First-principles data

HSE06 gives Ru₂PtGa₄ [#139] an electronic DOS in a window of about ±0.4 eV centered on the Fermi energy of 0.281 states/eV per atom. GGA-PBEsol predicts that the (100) surface of BaAgVTe3 [P21/m] (7.8 Å film) has a calculated electronic band gap of 0.00 eV. HSE12 gives the (110) ScAgCuIn surface [#216] (9.2 Å thick) an electron work function of 4.13 eV. r²SCAN gives ordered Ba₀.₅Sr₀.₅Ge₂Sb₂ [#10] a theoretical density of 5.626 g/cc, a mean NN distance of 2.911 angstrom, a unit-cell edge length a of 7.467 angstrom, a lattice parameter b of 4.325 angstrom, a c of 9.488 angstrom and a lattice parameter β (conventional cell) of 105.1 deg. GGA-PBEsol predicts that Zr₂VC [#194] (remark: without LO-TO splitting) has a highest-frequency Γ mode without LO–TO splitting of 544 cm^-1. GGA-PBEsol gives the (100) PrAgSb₂ surface [#129] (6.5 Å thick) a mean NN distance of 2.937 angstrom, a film thickness t from the outermost nuclear positions of 4.733 angstrom and a separation of the closest pair of atoms of 2.729 angstrom. SCAN predicts that CoAl2 [Fm-3m] has an electronic DOS in a window of about ±0.4 eV centered on the Fermi energy of 0.565 states/eV per atom. GGA-PBEsol predicts that the (100) surface of IrCo2Pt [P4/nmm] (3.7 Å film) has a mean NN distance of 2.413 angstrom, a film thickness t from the outermost nuclear positions of 1.944 angstrom and a separation of the closest pair of atoms of 2.343 angstrom. r²SCAN predicts that a (001) film of Ti5WRu6 (about 13 Å thick ({110} on the underlying cubic axes)) has an electronic DOS in a window of about ±0.2 eV centered on the Fermi energy of 0.581 states/eV per atom. mBJ predicts that Cs substituting for Rb in Rb4KF5 [I4/m] (1 in 12) has a calculated largest E_g near the Fermi energy of 9.316 eV and a calculated HOMO-LUMO gap of 9.316 eV. r2SCAN+D3(BJ) gives TiV2C2 [R-3m] an electronic DOS in a window of about ±0.2 eV centered on the Fermi energy of 0.322 states/eV per atom. r²SCAN gives the (11-20) NbCoGe surface [#186] (6.0 Å thick) an electron work function of 4.54 eV. GGA-PBEsol gives the (100) surface of GdCuOSe [P4/nmm] (5.8 Å film) a maximum local spin moment of 6.835 μ_B. BEEF-vdW gives the (010) PtSbSe surface [#31] (10.3 Å thick) an electron work function of 4.53 eV. GGA-PBEsol predicts that the (10-11) SrOs₂O₆ surface [#162] (3.4 Å thick) has a CBM depth below vacuum of 4.29 eV. r2SCAN+D3(BJ) predicts that a neutral Si vacancy in CaH2ZnSiO5 [Cc] (40-atom cell, from the pure elements) (remark: doubtful: it includes the strain energy of another functional's geometry) has a defect formation energy of 13.53 eV.